Computed values

Ta2WIr (Fm-3m) by PBEsol (remark: doubtful) -> N(E) within ~0.2 eV of E_F 0.677 states/eV per atom, mean Fermi velocity ⟨v_F⟩ 4.418 10⁵ m/s